Simulation summary

- (3-aminopropyl)triethoxysilane adsorbed on amorphous Al2O3 with 7.2 OH per nm², molecular adsorption, coverage 0.45 nm⁻²: HSE06-D3//r2SCAN+rVV10 (remark: not checked against measurements; one small patch, and a learned potential made the glass; the surface is metastable, as it has a lower form) adsorption energy E_ads (negative = exothermic) -2.40 eV
- Ca + Ti system (two neutral atoms in free space), head-on impact, CM-frame energies, lowest electronic state obtained: scalar-relativistic r2SCAN (remark: not checked against measurements; r2SCAN's free Ti atom has a configuration that isn't the lowest in CCSD(T)) distance of closest approach at 1 eV 1.962 Å, distance of closest approach at 3 eV 1.757 Å, distance of closest approach at 10 eV 1.493 Å, distance of closest approach at 30 eV 1.235 Å, distance of closest approach at 100 eV 0.942 Å, distance of closest approach at 300 eV 0.711 Å
- NH3(ad) + O(ad) → NH2(ad) + OH(ad) on TiSi2(021) (C49 phase, Si termination, a < c < b): harmonic transition-state theory on rev-vdW-DF2 (remark: this method missed its lab check on barriers) log10 k_fwd (s⁻¹ per site, unit coverages) at 200 °C 10.8, log10 k_fwd (s⁻¹ per site, unit coverages) at 300 °C 11.1, log10 k_fwd (s⁻¹ per site, unit coverages) at 400 °C 11.3, log10 of the reverse rate constant in s⁻¹ at 300 °C, per site at unit coverages 5.5
- one Mo atom on a free-standing trigonal-prismatic (1H) TaS2 monolayer missing one S atom from its upper face: r2SCAN+rVV10 on rev-vdW-DF2 geometries (remark: this method missed its lab check; noisy, as this method makes the sheet falsely magnetic) E_ads at the most favorable site, referenced to the isolated atom, positive for binding 4.24 eV, saddle-point energy for permeation relative to the free atom -1.83 eV, energy relative to an adatom on the pristine sheet at its deepest site -0.42 eV, ΔE_TS for passing through the sheet (ref. adatom on pristine sheet) 1.99 eV
- (111) face of bare copper, ordered monolayer of the phosphonic acid C12H24F3O3P (R-PO(OH)2 → RPO3H* + ½ H2, R = 12,12,12-trifluorododecyl), 4.55 molecules per square nanometre, with 1 in the computational cell: r2SCAN+rVV10 on rev-vdW-DF2 geometries (remark: this kind of calculation missed its lab check; such changes were mostly too negative) overlayer-induced change in work function ΔW -0.14 eV
- amorphous SiO2 with 4.1 OH/nm², (diisopropylamino)silane adsorbed, 1.45 nm² of surface per supercell: HSE06-D3(BJ)//r2SCAN+rVV10 (remark: not checked against measurements; one patch of a glass that a learned potential made; the reference surface relaxed to a lower form; the slab has a lower form) adsorption energy for molecular (undissociated) adsorption, negative if favourable -1.13 eV
- AlBr3(ads) on Mo(111): r2SCAN+rVV10//rev-vdW-DF2 (remark: the same calculation in rev-vdW-DF2 missed its lab check on binding energies; some starts fell apart, so it may be short-lived) harmonic free energy of adsorption at 10 Pa and 200 °C -3.31 eV, harmonic free energy of adsorption at 10 Pa and 300 °C -3.05 eV, harmonic free energy of adsorption at 10 Pa and 400 °C -2.79 eV
- gaseous GeF4(NHMe2), name: (dimethylamine)tetrafluorogermanium: ωB97M-V//ωB97X-D3(BJ) (remark: not checked against measurements) ionisation energy (vertical) 11.88 eV, ionization energy (adiabatic, cation in loosely held pieces) 8.92 eV, adiabatic EA (anion relaxes to weakly associated fragments) 0.86 eV, anion VDE (anion is a weakly bound complex of fragments) 4.06 eV
- elemental rhodium (Rh) (space group Fm-3m, #225), freestanding [100]-oriented nanowire, 0.98 nm in diameter,, 21 atoms/cell: PBEsol + non-self-consistent spin-orbit coupling on rescaled r2SCAN geometries (remark: functionals differ widely on its moments) DOS at E_F 1.49 states/(eV atom)
- the reaction Si2H6* + I* → SiH3SiH2* + HI* on Si-terminated hexagonal MoSi2(10-11): harmonic transition-state theory on rev-vdW-DF2 (remark: this method missed its lab check on barriers; a bond is so stretched that an adsorbate may be little more than its pieces; the surface itself rearranges) log10 of the reverse rate constant in s⁻¹ at 300 °C, per site at unit coverages 5.1
- hafnium zirconate (HfZrO4) (space group Pc, #7), H interstitial defect adjacent to a native O interstitial, polar orthorhombic phase, Hf and Zr in alternate (001) planes, charge -3, C1 symmetry, local vibrational mode: the highest of 4: r2SCAN H→D isotope shift of the defect's harmonic vibrational frequency -469.5 1/cm, ν(H)/ν(D) (harmonic, H → D at the defect) 1.399
- Si2H6* → SiH3SiH2* + H* on Ir(111) already carrying 7.8 × 10¹⁴ F adatoms/cm², slab area 1.03 × 10⁻¹⁴ cm² per cell: rev-vdW-DF2 (remark: this method missed its lab check on clean surfaces' barriers; no saddle was found on the path; a reactant or product has no intact minimum; further bonds break past the saddle) E_max(proposed path) − E(gas-phase reactant) -1.00 eV
- Ar + W system (two neutral atoms in free space), lowest state found, a positive value means W is the positive end of the dipole: scalar-relativistic r2SCAN μ(R = 2.2 Å) -3.44 D, μ(R = 2.4 Å) -2.75 D, μ(R = 2.6 Å) -2.09 D, μ(R = 2.8 Å) -1.53 D, μ(R = 3 Å) -1.08 D, μ(R = 3.25 Å) -0.67 D
- clean AlN(11-20) slab, neutral Y atom on Al's site, simulation box cross-sectional area: 1.07 nm2: r2SCAN+rVV10 mean length of the Y atom's bonds to the host (in the top atomic layer) 2.37 Å, mean length of the Y atom's bonds to the host (in the second atomic layer) 2.34 Å, mean length of the Y atom's bonds to the host (in the third atomic layer) 2.32 Å, mean length of the Y atom's bonds to the host (in the fourth atomic layer) 2.32 Å, mean length of the Y atom's bonds to the host (in the fifth atomic layer) 2.32 Å
- interstitial O in amorphous Ga-Zn oxide (Ga:Zn = 2:1), at a site where it rests at charge 0 as a peroxide ion, with O bonded to Ga at 2.06 Å, Ga at 2.22 Å, and O bonded to Ga at 1.95 Å, Ga at 2.08 Å: HSE06 (remark: a learned potential made the glass; not checked against measurements, and a related check on crystals missed; the RPA puts such levels lower in energy; one site in one model) (0/2-) charge transition level below the CBM 1.41 eV
- amorphous In-Ga-Zn oxide (In:Ga:Zn = 1:3:6), O atom (neighbours Ga at 1.88 Å (which has 3 O), Zn at 2.04 Å (4 O), Zn at 2.10 Å (4 O), Zn at 2.16 Å (5 O); 3.1 Å from the defect) at an O vacancy (charge +1; the missing O was bonded to 1 Ga and 2 Zn; nearest metals Zn at 1.7 Å, Ga at 1.7 Å, Zn at 2.3 Å, Zn at 2.6 Å and Ga at 3.3 Å): HSE06 on r2SCAN geometries (remark: a learned potential made the glass; this form is never the stable one in HSE06) s-projected atomic spin population (PAW sphere) 0.004 electrons, atomic p spin population (PAW sphere) 0.064 electrons
- beta-Ga2O3 (space group C2/m), Co on Ga's site, octahedral Ga site, neutral, 1e20 defects/cm³, averaged over directions: HSE06 (partly with r2SCAN force constants) + T-matrix and Boltzmann transport (remark: the same calculation in r2SCAN missed its lab check; probably a little high, from the phonon mesh) suppression of the phonon thermal conductivity at 300 K 3.4 %, Δ(1/κ) at 300 K 2.2 m K/kW
- breaking of the Si-N bond of the SiN_x model cluster Si(NH2)F2-NH2 by the HF/H3O⁺ pair in water, 3 additional explicit water molecules, 1 M preassociated etchant, associative pathway: ωB97M-V/C-PCM//B3LYP-D4 (remark: this method missed its lab check; the change with temperature is unreliable; ωB97M-V's Si-N barriers are far below those from measured etch rates) log10 of the Eyring rate constant per bond (s⁻¹) at 80 °C and 1 M preassociated etchant 0.3
- polar o-phase (Pca21) HfO2 (011) film with 8 layers of metal ions and vacuum on both sides, polar c axis, coverage of 3 HF per 37 Å² on each face: r2SCAN+rVV10 (remark: not checked against measurements) bulk-referenced out-of-plane strain between cation planes 7 and 8 (labeled from the face with positive bound polarization charge) -1.9 %
- gas-phase dissociative ionization e⁻ + Nb(O)Me → NbO + CH3⁺ + 2 e⁻: B2GP-PLYP-D3(BJ)//ωB97X-D3(BJ) (remark: not checked against measurements) thermochemical threshold at 0 K 12.34 eV
- conversion of [Ni(H2O)6]²⁺ to dissolved [Ni(C4H5NO4)(H2O)3] in water with uptake of one C4H5NO4²⁻ and loss of 3 H2O, ligand, in any protonation state: iminodiacetate: ωB97M-V/SMD//B3LYP-D4 with no outer waters (remark: this method missed its lab check; the method's mean absolute error on like measurements is 8.1 log units) log10 of the complex formation constant at 25 °C 22.6, Δ_rG⦵(25 °C) -129.0 kJ/mol
- amorphous GaZnO_x (Ga/Zn = 1/2), O atom (bonded to 1 Ga and 3 Zn; 3.26 Å from the defect) at an O vacancy holding two H (charge +2; as one H on metal and a hydroxyl; the missing O was bonded to 2 Ga and 1 Zn; nearest metals Ga at 1.8 Å, Ga at 1.9 Å, Zn at 2.3 Å, Zn at 2.7 Å and Zn at 3.6 Å): HSE06 on r2SCAN geometries (remark: such values missed their lab check; a learned potential made the glass) nuclear quadrupole coupling constant C_Q of ¹⁷O 1.91 MHz
- gas-phase ion-pair formation e⁻ + ZrCl3(OPh) → ZrCl3⁺ + OPh⁻ + e⁻: B2GP-PLYP-D3(BJ)//ωB97X-D3(BJ) (remark: not checked against measurements) thermochemical threshold at 0 K 9.96 eV
- bare CoSi2(111), ending in a Si-Co-Si trilayer, surface Si atom (bonded to 3 Co and 2 Si, and to O of the adsorbate; level with the adsorbate-free surface's top heavy atom) beside reacted acetic acid (split into C2H3O (on Co and Si) and OH (on Si)), coverage 0.91 per nm²: r2SCAN ΔSCF on r2SCAN+rVV10 geometries (remark: its lab check passed, but had no case like this; other products may be lower) Si 2p3/2 binding energy (referenced to the Fermi level, calibrated to one measured line) 99.67 eV, XPS chemical shift of Si 2p3/2 from the substrate component 0.28 eV, Si 2p3/2 XPS shift due to initial-state effects, measured from the substrate's own peak 0.14 eV, Si 2p3/2 core-level shift from the substrate line (final-state part only) 0.14 eV
- amorphous form of InGaZnO4, O atom (bonded to 3 In at 2.08 to 2.14 Å), pristine, quenched model 4: HSE06 on r2SCAN geometries (remark: such values missed their lab check; a learned potential made the glass) nuclear quadrupole coupling constant C_Q of ¹⁷O 4.93 MHz
- elemental silicon (Si), Pt substitutional adjacent to an O interstitial defect, charge -1, spin 1/2, about Cs symmetry, nucleus: Si with 1 Pt at 2.29 Å and 3 Si at 2.32 to 2.40 Å, 2.29 Å from the atom with the most spin: DD-PBE0 on HSE06 geometries (remark: sensitive to the k-mesh) ∫(ρ↑ − ρ↓) dV over the atom's Voronoi cell 0.027 electrons
- clean TiN(100) vs. a-SiO2 with 4.1 OH/nm², initial uptake of (2,4-dimethylpentadienyl)(ethylcyclopentadienyl)ruthenium after the inhibitor (dimethylamino)trimethylsilane (100 Pa; a full layer wherever it stays), precursor gas at 10 Pa: transition-state theory on rev-vdW-DF2//r2SCAN+rVV10 (no better than guessing on published processes) (remark: this method missed its lab check on sticking probabilities; first steps on ideal surfaces, not a film's selectivity; one patch of a glass that a learned potential made; the limits are for a further step that takes 1 s or no time; the slab has a lower form; this approach missed its lab check on selectivity; uptake on SiO2 is rough; uptake on TiN(100) may be too high) log₁₀ of uptake rate on TiN(100) over SiO2 (lower limit, 150 °C) 23.1, log₁₀ of uptake rate on TiN(100) over SiO2 (lower limit, 250 °C) 17.3, upper bound on log10(r_TiN(100)/r_SiO2) at 150 °C 26.4, upper bound on log10(r_TiN(100)/r_SiO2) at 250 °C 21.4
- SiO2 on 4H-SiC(0001) and (000-1) (model 2), Si atom (bonded to 4 C at 1.78 to 1.94 Å; 1.8 Å from the defect's centre; 1.3 Å into the 4H-SiC from the interface at the C face (000-1) of 4H-SiC) at a C dangling bond (backed by three Si) (charge -1; 0.8 Å into the 4H-SiC from the interface at the C face (000-1) of 4H-SiC) in a stack: PBEsol ΔSCF on HSE06 geometries (remark: atoms' shifts narrowly missed their lab check; one small model of the interface; the frozen core made Si's shifts 12% too large in test molecules) Si 2p binding energy shift with respect to the same atom without the defect -0.93 eV, Si 2p ΔBE, initial-state part (with defect minus without, same atom) -0.89 eV, final-state contribution to the Si 2p core-level shift relative to the same atom without the defect -0.04 eV
- gas-phase reaction PH2F → PH + HF: transition-state theory on r2SCAN-D4//PBE0-D3(BJ) (remark: not checked against measurements; the program warned about an electronic state; the products need a change of spin) log10 of the first-order rate coefficient at the high-pressure limit, in s⁻¹, at 200 °C -19.5, log10 of the first-order rate coefficient at the high-pressure limit, in s⁻¹, at 300 °C -13.6, log10 of the first-order rate coefficient at the high-pressure limit, in s⁻¹, at 400 °C -9.5
- amorphous In-Ga-Zn oxide (In:Ga:Zn = 4:2:3), O atom (neighbours In at 2.01 Å (which has 4 O), In at 2.17 Å (6 O), In at 2.30 Å (6 O), Zn at 2.32 Å (5 O); 2.28 Å from the defect) at an O vacancy (charge +2; the missing O was bonded to 2 In and 1 Zn; nearest metals Zn at 2.0 Å, In at 2.4 Å, In at 2.6 Å, In at 3.1 Å and Zn at 3.1 Å): LAK on r2SCAN geometries (remark: such values missed their lab check; a learned potential made the glass) nuclear quadrupole coupling constant C_Q of ¹⁷O -2.89 MHz, asymmetry parameter of the nuclear quadrupole interaction 0.67
- niobium(III) nitride (NbN) (space group P-6m2, #187), vacancy-mediated Si diffusion, N-site substitutional–vacancy pair, vacancy also on the N site: r2SCAN (remark: this method missed its lab check) activation energy for diffusion with a frozen-in vacancy concentration 3.38 eV
- CH3F adsorbed on the Al-terminated Al3Ti(110) surface: RPBE//rev-vdW-DF2 (remark: the same calculation in rev-vdW-DF2 missed its lab check) E_ads (negative if bound) 0.07 eV, ΔE_form with CH4, HF and H2 gases as the energy reference 1.28 eV